| compound | symmetry | system | method | remark | result |
|---|---|---|---|---|---|
| TaW5Mo6 | Immm | - | hybrid DFT (HSE06) | - | density of states within about 0.4 eV of the Fermi level 0.369 states/eV per atom |
| CrMnIrSi | F4̄3m | tin on the silicon site, 1 of 8 replaced | DFT (PBEsol) | doubtful | density of states within about 0.4 eV of the Fermi level 0.397 states/eV per atom; spin polarisation near the Fermi level 74.32 %; net spin moment of the cell 16.02 μB; largest spin moment on one atom 2.917 μB |
| Ba₄AgZn | P4/mmm | cadmium on the zinc site, 1 of 4 replaced | r²SCAN+SOC | - | density of states within about 0.4 eV of the Fermi level 0.989 states/eV per atom |
| RuBi2O6 | C2/m | Te substituting for Bi (8-fold site), 1 in 8 | DFT (r2SCAN) | - | density of states within about 0.4 eV of the Fermi level 0.326 states/eV per atom |
| Ti₃TaGe₂Si₆ | C222 | neutral vacancy on the silicon sublattice (14-fold site), 24 atoms per supercell | hybrid DFT (HSE06) | - | density of states within about 0.4 eV of the Fermi level 0.332 states/eV per atom |
| Ti₂Ta₂Co | I4/mmm | neutral antisite tantalum on the cobalt sublattice, 25 atoms per supercell | DFT (r2SCAN) | - | density of states within about 0.4 eV of the Fermi level 1.019 states/eV per atom; spin polarisation near the Fermi level 5.39 %; net spin moment of the cell 0.803 μB; largest spin moment on one atom 1.082 μB |
| MgZrPdCu | F4̄3m | - | DFT-LDA | - | density of states within about 0.4 eV of the Fermi level 0.671 states/eV per atom |
| WC-type ZrSe | - | neutral oxygen in an interstitial position, 54 atoms per supercell | r²SCAN+rVV10 | - | density of states within about 0.4 eV of the Fermi level 0.148 states/eV per atom |
| TaW₃SSe₇ | P3m1 | neutral antisite tantalum on the tungsten sublattice (site 1 of 3), 36 atoms per supercell | hybrid DFT (HSE06) | - | density of states within about 0.4 eV of the Fermi level 0.234 states/eV per atom |
| A15 Nb₃Ge | - | - | WC | - | density of states within about 0.4 eV of the Fermi level 1.117 states/eV per atom |
| CsCl-type PdAl | - | tantalum on the palladium site, 1 of 16 replaced | DFT (r2SCAN) | - | density of states within about 0.4 eV of the Fermi level 0.340 states/eV per atom |
| ordered SrRhGe₀.₅Si₀.₅ | P4mm | - | r²SCAN-L | - | density of states within about 0.4 eV of the Fermi level 0.521 states/eV per atom |
| Fe₄CoNi₁₅ | P4/mmm | aluminum on the iron site (site 1 of 2), 25% Al doping | r²SCAN+rVV10 | - | density of states within about 0.4 eV of the Fermi level 0.663 states/eV per atom; spin polarisation near the Fermi level -56.92 %; net spin moment of the cell 20.89 μB; largest spin moment on one atom 3.212 μB |
| Pd₃Ni₇ | C2/m | - | DFT (PBEsol) | - | density of states within about 0.4 eV of the Fermi level 1.482 states/eV per atom; spin polarisation near the Fermi level -63.46 %; largest spin moment on one atom 0.761 μB |
| Pt2Pd9Ag | P4/mmm | neutral O interstitial, 24-atom cell | HISS | - | density of states within about 0.4 eV of the Fermi level 0.744 states/eV per atom |
| W₂Ru₅Ir | I4/mmm | - | r²SCAN+SOC | - | density of states within about 0.4 eV of the Fermi level 0.743 states/eV per atom |